DFT-r2SCAN run on Al5Fe in I4/mcm, indium dopant on an aluminum site (2-fold site), substitution level 1/40 finished: substitution energy = 0.99 eV
DFT-PBEsol run on AlMoW2 in P4_2/mmc, zinc dopant on an aluminum site, substitution level 1/8 finished: substitution energy = 0.90 eV
DFT-HSE06 run on In2Ca5 in C2/c, zinc dopant on an indium site, substitution level 1/8 finished: substitution energy = 1.19 eV
PET-MAD-S 1.6 (machine-learned potential) run on NbTi2Si6 in C222, arsenic dopant on a silicon site (14-fold site), substitution level 1/24 finished: substitution energy = -0.07 eV
DFT-HSE06 run on Hf4TiC5 in I4/m, Sc substituting for Ti, 1 in 4 finished: substitution energy = 0.78 eV
SevenNet-0 (machine-learned potential) run on TiInNaF6 in P312, chlorine dopant on a fluorine site, substitution level 1/18 finished: substitution energy = 2.06 eV
BLYP run on Hf2Si (dihafnium silicide) in I4/mcm, rhodium dopant on a silicon site, substitution level 1/8 (remark: doubtful: it includes the strain energy of another functional's geometry) finished: substitution energy = 0.47 eV
SevenNet-l3i5 (machine-learned potential) run on Al7Ag2La3 in R-3m, lead dopant on a silver site, substitution level 1/8 finished: substitution energy = 1.02 eV
TM run on WPt12Al3 in P4/mmm, Pb substituting for Al (site 1 of 2), 1 in 6 (remark: doubtful: it includes the strain energy of another functional's geometry) finished: substitution energy = 2.59 eV
DFT (LDA) run on α-divanadium pentoxide, antimony dopant on a vanadium site, substitution level 1/8 (remark: doubtful: it includes the strain energy of another functional's geometry) finished: substitution energy = 5.53 eV
r²SCAN+rVV10 run on CoPtF6 in R-3, Ga substituting for Co, 1 in 4 finished: substitution energy = -1.27 eV
r²SCAN+D3(BJ)-ATM run on stannite SnCdAg2Se4, phosphorus dopant on a selenium site, substitution level 1/20 (remark: doubtful: it includes the strain energy of another functional's geometry) finished: substitution energy = 1.39 eV
SevenNet-l3i5 (machine-learned potential) run on Sr2SnO4 (distrontium stannate) in Cmce, cadmium dopant on a strontium site, substitution level 1/8 finished: substitution energy = 4.10 eV
SevenNet-l3i5 (machine-learned potential) run on Al3Co3NbTa in P4mm, gold dopant on a cobalt site (next to 4 Al, 4 Co and 4 Ta), substitution level 1/12 finished: substitution energy = 0.65 eV
r²SCAN+SOC run on La5Ir2Sn in Fmmm, Al substituting for Sn, 1 in 4 finished: substitution energy = 1.53 eV
PET-OMat-S (machine-learned potential) run on ordered Cd0.5Zn0.5Se0.75Te0.25 in C2, arsenic dopant on a tellurium site, substitution level 1/4 finished: substitution energy = 1.04 eV